formula; space group; system; method; remark; result
monoclinic PrFeGe2O7; P21/c; -; r2SCAN+U; 4f moments left out; total magnetic moment per atom 0.00 μ_B/atom
Nb5WOs2; R-3m; (10-11) surface; r²SCAN; -; E_surf 3.15 J/m2
rhombohedral PtTe15O48; R-3; -; r2SCANh; the magnetic order is undecided; "site magnetic moment (max.) 0.51 Bohr magnetons; magnetic polarization J 0.03 T"
hexagonal Ti36SnSi17N18; P-6m2; -; GGA-PBEsol; -; formation energy per atom -1.35 eV atom⁻¹
orthorhombic Sr4La12Ni16Sn29Sb3; Cmm2; (001) facet; r²SCAN; -; "hydrogen adsorption energy calculated with the r²SCAN functional -0.22 eV; r2SCAN-calculated adsorption energy E_ads for CO -0.43 eV; r²SCAN adsorption energy difference ΔE_H − ΔE_CO 0.21 eV"
orthorhombic BaNb2O4; Cmm2; -; r2SCANh; -; "calculated Eg (direct) 1.28 eV; ρ_calc 6.47 g/cc; decomposition energy ΔEd (compound minus competing phases) 35 meV per atom"
orthorhombic Sr2PdAu; Amm2; (001) facet; RPBE; -; "hydrogen adsorption energy calculated with the RPBE functional -0.17 eV; RPBE Ead(CO) -0.79 eV; DFT-RPBE adsorption energy of atomic hydrogen minus that of CO 0.62 eV"
orthorhombic Ac2Mg2O5; Ima2; ion: O, by: vacancy, directions: 1; r2SCAN+U (on a learned potential's structures, which DFT didn't relax again where its forces were small, with any size correction from that potential's own relaxations); here with no correction for the supercell's size; activation energy for oxygen migration by the vacancy mechanism along the most favourable path 0.79 eV